Computed values

| Crystal | Theory | Volumetric mass density [g/cc] | Electronic density of states at the Fermi level N(E_F) [per eV per atom] | measured |
|---|---|---|---|---|
| rhombohedral diantimony triselenide | rev-vdW-DF2 | 5.89 | 0.003 | Sb2Se3 (orthorhombic, Pnma): density 5.81 g/cm³ |